Simulation summary

DFT-PBEsol gives layered hexagonal (held flat) GaN with Ca on 25% of the cation sites and Zr on 25% of the cation sites (stress-free, one quasi-random Ga24Ca12Zr12N48 cell) (remark: not checked against measurements) an E − E_wz of 108.9 meV per formula unit.
DFT-r2SCAN predicts that H in an interstitial position (Hᵢ) in ceria (ceric oxide) has a number of unpaired electrons in the +1 charge state of 0.0, a number of unpaired electrons in the 0 charge state of 1 and a number of unpaired electrons in the -1 charge state of 0.0.
DFT-HSE06 predicts that a pair made of substitutional N on the O site and an O vacancy defect (N_O–Vac_O) in cubic magnesium monoxide (Fm-3m, cubic) (in its lowest form at each charge) (remark: not checked against measurements) has a formation enthalpy change ΔH_f of the defect (q = +1, E_F = E_VBM) at -1.5% hydrostatic volumetric strain of 112 meV, a formation enthalpy change ΔH_f of the defect (q = +1, E_F = E_VBM) at +1.5% hydrostatic volumetric strain of -114 meV, a formation energy relative to the unstrained crystal at -2% biaxial strain in the (001) plane, most stable orientation, defect charge +1, Fermi energy at the valence band edge of 205 meV, a formation energy relative to the unstrained crystal at +2% biaxial strain in the (001) plane, most stable orientation, defect charge +1, Fermi energy at the valence band edge of -206 meV, a change in defect formation energy at -1% strain under uniaxial stress along [110] for charge state +1, most favorable orientation, Fermi level at the VBM of 51 meV and a change in defect formation energy at +1% strain under uniaxial stress along [110] for charge state +1, most favorable orientation, Fermi level at the VBM of -11 meV.
r²SCAN+rVV10 + spin-orbit coupling gives the intra-sublayer Se divacancy in free-standing 1T-phase monolayer SnSe₂ (remark: depends on the cell's size; such values missed their lab check) an ε(1+/0) − E_v of 0.72 eV, an E_c − ε(1+/0) of 0.36 eV and an ε(+1/0) − E_vac of -5.58 eV.
r²SCAN + Boltzmann transport with a constant relaxation time gives Lu6Ni2Sn (Immm) (r2SCAN structure, axes a < b < c) (remark: this method missed its lab check on Hall coefficients for a constant mean free path) an ordinary Hall coefficient R_0 at 295 K in a weak field parallel to a (negative for electron-like carriers) of -2.52 ×10⁻¹⁰ m³/C, an ordinary R_H at 295 K (H ∥ b, low-field limit, negative if electron-like) of 1.64 ×10⁻¹⁰ m³/C, a weak-field ordinary Hall constant at 295 K for a c-axis field (positive if hole-like) of 10.9 ×10⁻¹⁰ m³/C and a 295 K ordinary Hall coeff. (low field, avg. over directions, − for electrons, + for holes) of 3.33 ×10⁻¹⁰ m³/C.
r²SCAN+rVV10//rev-vdW-DF2 predicts that the reaction CH2NC(CH3)NC* → CHNC(CH3)NC* + H* on Co(0001) (remark: the same calculation in rev-vdW-DF2 missed its lab check; its magnetic state may differ from rev-vdW-DF2's) has a reaction barrier measured from the adsorbed reactant of 0.54 eV.
DFT-r2SCAN predicts that a Zn atom (bonded to 4 O; 3.77 Å from the defect) at interstitial H (charge -1; as H on metal; nearest metals Zn at 1.6 Å, In at 2.3 Å, In at 2.5 Å, Zn at 2.8 Å and In at 3.1 Å) in amorphous In-Zn-O with In:Zn = 1:2 (remark: not checked against measurements; a learned potential made the glass; the structure isn't a minimum in HSE06; usually not the lowest form at this charge; includes a lasting rearrangement of the glass; without the cell's charged background, about 0.2 eV higher per unit of positive charge; with the core hole its sign may differ) has an initial-state Zn 1s core-level binding energy shift relative to the Zn average in the defect-free film of 0.15 eV and an initial-state chemical shift of the Zn 1s XPS binding energy from the same atom's defect-free value of 0.07 eV.
harmonic transition-state theory on RPBE//rev-vdW-DF2 predicts that the reaction HCO* → CO* + H* on Mo/Si-terminated tetragonal MoSi2(110) has a log10 of the rate constant of the forward reaction in s⁻¹ at 200 °C of 6.1, a log10 of the rate constant of the forward reaction in s⁻¹ at 300 °C of 7.5, a log10 of the rate constant of the forward reaction in s⁻¹ at 400 °C of 8.5 and a log10 of the site-normalized backward rate constant in s⁻¹ at unit coverages, 300 °C of 0.3.
r²SCAN ΔSCF predicts that an O atom (of a hydroxyl; neighbours Zn at 2.09 Å (which has 4 O), In at 2.11 Å (5 O), In at 2.27 Å (5 O); H at 0.970 Å; 0.97 Å from the defect) at an O vacancy holding two H (charge +2; as one H on metal and a hydroxyl; the missing O was bonded to 1 In, 1 Ga and 1 Zn; nearest metals Zn at 1.9 Å, In at 2.1 Å, Ga at 2.7 Å, Zn at 3.4 Å and Zn at 3.4 Å) in reduced-density amorphous InGaZnO₄ (ρ = 5.53 g cm⁻³) (remark: a learned potential made the glass; without the cell's charged background, about 0.2 eV higher per unit of positive charge) has an O 1s core-level shift (CLS) from the mean O binding energy in the pristine film of 1.95 eV.
r²SCAN+rVV10 with HSE06 band edges + a hydrogenic model with r²SCAN's band mass predicts that interstitial B in α-SnO (P4/nmm) (in the growth that favours it most, with chemical potentials relative to the elements of -2.13 eV for B) (remark: an unsure finite-size correction; a lower state may be missing; not checked against measurements) has an energy of formation for net charge 0 with the electron chemical potential at the VBM of 3.72 eV.
r²SCAN + Landauer transport predicts that the hcp Ru(0001) / about 10 Å of melt-quenched Ta / hcp Ru(0001) junction (mean of 3 small samples, listed from the bottom up, close-packed rows parallel) (remark: this method missed its lab check on sharp joins of pure metals; a learned potential made the glass) has a resistance–area product (RA) of 2.14 fΩ m².
HISS gives H_i near the a-Al₂O₃/a-InGaZn₄O₇ interface (4.0 Å into the amorphous Al2O3 from interface 1, bonded to 1 O at charge +1, bonded to 2 Al at charge -1) (remark: one site in one model; one charge is only metastable; the same calculation in HSE06 missed its lab check) a (+1/-1) charge transition level above the a-InGaZn₄O₇ VBM of 4.35 eV.
LDA on r²SCAN+rVV10 geometries gives a free-standing (001) slab of polar orthorhombic (Pca21) Hf₀.₅Zr₀.₅O₂ with 6 cation layers (polar axis c, Hf and Zr in alternate planes, 1×2 cell, with 2 × (OH⁻ added on the positive face and H⁺ added on the negative face), doped with 1 Si for Hf per 53 Å² cell, dopants in the outermost cation layer at the polarization's negative face) (remark: the same calculation in r2SCAN+rVV10 missed its lab check; includes a lasting rearrangement of the host; the doped film is only metastable with the dopants in the middle) an E_seg(Si) relative to a mid-film site (negative means segregation is preferred) of -1.942 eV per Si.
transition-state theory on ωB97M-V//r²SCAN+rVV10 with a CCSD(T) cluster correction gives the etch step (*N)SiF3 + H2O(g) + H2O(g) → *NH + H2O(g) + SiF3(OH)(g) (H2O breaking the last Si-N back bond, with a second H2O as the proton's relay; once the site has reacted with 2 HF; the site also has a dative bond) on beta-Si₃N₄ (0001) surface bearing 6.0 NH₂ and 6.0 NH per nm² (1.50 nm² cell) (remark: r2SCAN+rVV10 missed its lab check on barriers; a higher saddle may lie on the way; other bonds change too; the reference surface relaxed to a lower form) a log10 of the first-order rate constant in s⁻¹ for reaction of the adsorbed reactant at 25 °C of -8.7, a log10 of the first-order rate constant in s⁻¹ for reaction of the adsorbed reactant at 250 °C of -0.7 and a log10 of the first-order rate constant in s⁻¹ for reaction of the adsorbed reactant at 600 °C of 3.5.
HSE06 ΔSCF on r²SCAN+rVV10 geometries gives a C atom (in C5H7O2; bonded to 3 H and C; C-C 1.49 Å) of reacted acetylacetone (enol) (split into C5H7O2 (on Al and N) and H (on N)) on bare, unpassivated (10-10) AlN (coverage 1.08 per nm²) (remark: its lab check passed, but had no case like this; other products may be lower) a C 1s BE (vs. E_vac of the adsorbate-free surface, one-point calibration to experiment) of 289.52 eV.
ωB97M-V//r²SCAN+rVV10 gives the ligand transfer F* + AlCl(CH3)2 → CH3* + AlFCl(CH3), which hands CH3 to a top Ga atom (originally bonded to 3 F and 2 O) on fluorinated (010)-oriented beta-phase Ga₂O₃, fluorine areal density 11.6×10¹⁴ cm⁻² (1.37 nm² cell) (remark: r2SCAN+rVV10 missed its lab check on barriers; a higher saddle may lie on the way; the saddle covers only a later part of the step; the saddle covers only part of the step; the saddle may be that of another motion; the surface is metastable, as it has a lower form) a reverse activation barrier relative to the adsorbed products of 0.26 eV.
ωB97M-V/SMD//B3LYP-D4 gives the first transition state in the aqueous cleavage of the B-F bond of [B(OH)2F-F]⁻ by OH⁻ (3 further explicit waters, etchant at 1 mol/L, dissociative path; at this point: B-F breaks) (remark: continuum solvation is poor at so high a charge) a Wiberg bond index of the B–F bond to the leaving group of 0.27, an IAO net charge q(B) of the central atom of 0.92 e and a charge of the departing F atom in the intrinsic atomic orbital basis of -0.64 e.
HSE06 on r²SCAN geometries predicts that a Ga atom (bonded to 4 O; 3.78 Å from the defect) at interstitial H (charge -1; as H on metal; nearest metals Zn at 1.6 Å, In at 2.3 Å, In at 2.6 Å, Ga at 3.4 Å and In at 3.6 Å) in amorphous In-Ga-Zn oxide (In:Ga:Zn = 2:2:1) (remark: such values missed their lab check; a learned potential made the glass; usually not the lowest form at this charge) has a ⁷¹Ga quadrupolar coupling constant C_Q of 17.2 MHz.
harmonic transition-state theory on RPBE//rev-vdW-DF2 predicts that the reaction cyclo[C(CHCH2)CHCHCHCHCH]* + O* → cyclo[C(CHCH)CHCHCHCHCH]* + OH* on Ru(10-11) has a log₁₀(k_1/s⁻¹), forward step, per site with θ = 1 for each adsorbed reactant, T = 200 °C of -1.6, a log₁₀(k_1/s⁻¹), forward step, per site with θ = 1 for each adsorbed reactant, T = 300 °C of 1.0, a log₁₀(k_1/s⁻¹), forward step, per site with θ = 1 for each adsorbed reactant, T = 400 °C of 2.9 and a log10 of the site-normalized backward rate constant in s⁻¹ at unit coverages, 300 °C of 4.5.
PBEsol ΔSCF on r²SCAN+rVV10 geometries gives an N atom (in C6H18HfN3; bonded to 2 C and Hf, and to Hf of the surface; one of 2 alike) of the adsorbed product of the step O-H* + HfCp(NMe2)3 → O-Hf(NMe2)3* + CpH on hydroxylated monoclinic HfO₂(-111) surface (2.3 terminal OH/nm², 2.3 bridging OH/nm²) (coverage 0.76 per nm²) (remark: not checked against measurements; the product may have lower forms) a binding-energy shift of the N 1s photoelectron line from that of N with 2 C and one Hf as bonded neighbours in the gaseous HfCp(NMe2)3 precursor of 0.05 eV.
CCSD(T)//ωB97X-D3(BJ) gives cleavage of the SiCl(NH₃)–Cl bond in gas-phase SiCl₂(NH₃) (remark: not checked against measurements) a dissociation energy at 0 K of 4.43 eV.
r²SCAN+rVV10 predicts that one HCl molecule in phosphosilicate glass with one P to eight Si (modelled as Si32P4O74) (at one cell's lowest site, centred 3.06 Å from the nearest atom of the undisturbed glass, closest contact H to O 1.86 Å, at rest) (remark: the glass is a bond-switching model; for the intact gas, which may also react with the glass) has an ω_harm of the guest (highest mode, fixed host) of 2690 cm^-1, a 2nd highest harmonic frequency of the guest (host atoms fixed) of 460 cm^-1, a 3rd highest guest harmonic frequency in the frozen-host approximation of 350 cm^-1, a 4th highest harmonic frequency of the guest (host atoms fixed) of 120 cm^-1, a 5th highest harmonic frequency of the guest (host atoms fixed) of 80 cm^-1 and a 6th highest harmonic frequency of the guest (host atoms fixed) of 50 cm^-1.
ωB97M-V//ωB97X-D3(BJ) predicts that the gas-phase dissociative ionization e⁻ + RhCp(CO)(NMe3) → RhCp(CO) + NMe3⁺ + 2 e⁻ (remark: not checked against measurements; a ground state's spin is unsure) has a thermochemical threshold E_th(0 K) of 9.15 eV.
r²SCAN+rVV10 on rev-vdW-DF2 geometries predicts that an ordered monolayer of the phosphonic acid C4H11O3P (R-PO(OH)2 → RPO3* + H2, R = butyl) on bare Mo(110) surface (4.77 molecules per nm², 1 per cell) (remark: this kind of calculation missed its lab check; such changes were mostly too negative) has a coating-induced work function change of -1.30 eV.